Simulation summary

| Formula | Space group | Theory | Result |
|---|---|---|---|
| TmPaSe4 | No. 12 | r2SCAN+rVV10 shifted to the HSE06 gap | refractive index at 589 nm nearly parallel to a* 2.53; refractive index along the b axis at 589 nm 3.03; RI at 589 nm (6° from the c axis) 3.08 |
| K2SrP4O12 | No. 82 | r2SCAN shifted to the HSE06 gap | n(E ⊥ c) at 589 nm 1.55; refractive index at 589 nm for light polarized along c 1.56 |
| (NH4)4HgBr6 | P4/mnc | r2SCAN+rVV10 shifted to the HSE06 gap | n(E ⊥ c) at 589 nm 1.84; refractive index at 589 nm for light polarized along c 1.96 |
| Sr5Bi3H | No. 140 | r2SCAN shifted to the HSE06 gap + spin-orbit coupling | n(E ⊥ c) at 589 nm 3.67; refractive index at 589 nm for light polarized along c 3.73 |
| C14H20ClIrN2S | P-1 | r2SCAN+rVV10 shifted to the HSE06 gap | refractive index at 589 nm in a direction 20° from the a axis 1.76; refractive index at 589 nm in a direction 26° from the b axis 1.95; RI at 589 nm (34° from the c axis) 2.13 |
| Li3AgS2 | Ibam | r2SCAN shifted to the HSE06 gap | refractive index along the a axis at 589 nm 2.27; refractive index along the b axis at 589 nm 2.25; refractive index at 589 nm for light polarized along c 2.27 |
| Ba3CeCrS6 | No. 167 | r2SCAN+rVV10 shifted to the HSE06 gap | n(E ⊥ c) at 589 nm 2.27; refractive index at 589 nm for light polarized along c 2.46 |
| KAg2SbSe4 | No. 121 | r2SCAN+rVV10 shifted to the HSE06 gap | n(E ⊥ c) at 589 nm 3.85; refractive index at 589 nm for light polarized along c 2.83 |
| BaAcNpO6 | P-31c | r2SCAN shifted to the HSE06 gap + spin-orbit coupling | n(E ⊥ c) at 589 nm 2.09; refractive index at 589 nm for light polarized along c 1.93 |
| Lu2Te4O11 | No. 15 | r2SCAN shifted to the HSE06 gap | RI at 589 nm (46° from the c axis) 2.03; refractive index along the b axis at 589 nm 2.18; refractive index at 589 nm in a direction 30° from the a axis 2.29 |
| KSb4F13 | I-4 | r2SCAN shifted to the HSE06 gap | n(E ⊥ c) at 589 nm 1.65; refractive index at 589 nm for light polarized along c 1.68 |
| Li2CuPa2S6 | No. 12 | r2SCAN shifted to the HSE06 gap | RI (λ = 589 nm, ⊥ ab plane) 2.55; refractive index along the b axis at 589 nm 2.63; refractive index along the a axis at 589 nm 3.30 |